DFT results

one-shot HSE06 on r²SCAN+rVV10 orbitals and geometries gives an m-ZrO2 (111) slab in vacuum (P21/c, 6 cation layers) (clean film with 2 Gd on the Zr sublattice and 1 O vacancy per cell (A = 49 Å²), Gd in the second-outermost cation layer) (remark: not checked against measurements) a dissolution energy of bixbyite Gd2O3 with displaced host cations forming monoclinic ZrO2 of 0.035 eV per Gd. r²SCAN on r²SCAN+rVV10 geometries predicts that a slab model of the tetragonal HfO2 (101) surface (P42/nmc, free-standing, 6 cation layers) (indexed on a 3.6 × 3.6 × 5.2 Å cell, with 2 H2O taken up on each face, doped with 2 Gd for Hf and 1 O vacancy per 45 Å² cell, dopants in the second cation layer at the face with the lower vacuum level before doping) (remark: not checked against measurements) has a dissolution energy of bixbyite Gd2O3 with displaced host cations forming monoclinic HfO2 of -0.413 eV per Gd. LDA on r²SCAN+rVV10 geometries predicts that a free-standing Hf0.5Zr0.5O2 slab (parent phase: polar orthorhombic Pca21, orientation: (111), cation layers: 6) (polar axis c, Hf and Zr in alternate planes, with 1 × (OH⁻ added on the positive face and H⁺ added on the negative face), doped with 2 Gd for Hf and 1 O vacancy per 45 Å² cell, dopants in the outermost cation layer at the polarization's negative face) (remark: not checked against measurements; includes a lasting rearrangement of the host) has a dissolution energy of bixbyite Gd2O3 with displaced host cations forming monoclinic HfO2 of -0.624 eV per Gd.